Calculated properties

HISS predicts that TaMo₂CN₂ in P-6m2 has a calculated Eg of 0.00 eV.
HSEsol+SOC gives Ag₈SbP₂ in C2/m a calculated Eg of 0.00 eV.
DFT-HSE06 gives Eu₂MgZnAl₆ in C222 a calculated Eg of 0.00 eV.
DFT-HSE06 gives the NbNi₂Si₂(100) surface in I4/mmm (7.2 Å slab) a calculated Eg of 0.00 eV.
r²SCAN+D3(BJ) gives the (010) surface of BaMo2F8 in Immm (8.3 Å film) (remark: not the ground state) a calculated Eg of 2.05 eV.
DFT-HSE06 predicts that the Ru₂Rh₃Pt₄(100) surface in C2/m (10.9 Å slab) has a calculated Eg of 0.00 eV.
evGW0@r²SCAN predicts that CaMgGe in P4/nmm has a calculated Eg of 0.64 eV.
DFT-HSE06 gives Sr₃Mg₂ in P4/mmm a calculated Eg of 0.00 eV.
DFT-r2SCAN predicts that Mo₂AsP in Pmc2₁ has a calculated Eg of 0.00 eV.
HSE03 gives the FeB-type ZrSi(110) surface (6.6 Å slab) a calculated Eg of 0.00 eV. As measured, bulk ZrSi (B27, Pnma) has a band gap of 0 eV (metallic, no gap).
DFT-HSE06 gives the WMoCrC₃(11-20) surface in P3m1 (4.3 Å slab) a calculated Eg of 0.00 eV.
HSE12 gives the SrBiBS₄(110) surface in C2/m (11.2 Å slab) a calculated Eg of 3.15 eV.
DFT-r2SCAN gives the CaMnRuGe₂(100) surface in I-4m2 (4.0 Å slab) a calculated Eg of 0.00 eV.
rev-vdW-DF2 predicts that the (001) surface of WRh3 in Pmmn (9.5 Å film) has a calculated Eg of 0.00 eV.
vdW-DF3-opt1 gives a (110)-oriented slab of Zr₃Ti₂Zn (approximately 9 Å thick) a calculated Eg of 0.00 eV.
DFT-HSE06 predicts that the (100) surface of LaSeCl in Pnma (11.3 Å film) has a calculated Eg of 2.13 eV.
r²SCAN50 gives CaZn₃Ta₄N₄O₈ in P-42m a calculated Eg of 4.26 eV.
DFT-HSE06 predicts that BaAs₂Te₂Se₆ in P-1 has a calculated Eg of 1.26 eV.
DFT (LDA) gives TiCoAl₅ in P4/mmm a calculated Eg of 0.00 eV.
r²SCAN+SOC gives the (110) surface of ZrAuGa in F-43m (4.4 Å film) a calculated Eg of 0.00 eV.
HSE12s predicts that ZrNbCAs in P-3m1 has a calculated Eg of 0.00 eV.
MS-B86bl predicts that a two-dimensional (2D) nanosheet of ZrSnTeS₃ has a calculated Eg of 0.00 eV.
DFT-PBEsol gives Au₃In₄Sb₂ in Immm a calculated Eg of 0.00 eV.
DFT-HSE06 predicts that a (100)-oriented slab of Ca₂AlF₈ (about 13 Å thick, orientation given in the ordered crystal's axes, with barium in place of the outermost calcium) has a calculated Eg of 0.00 eV.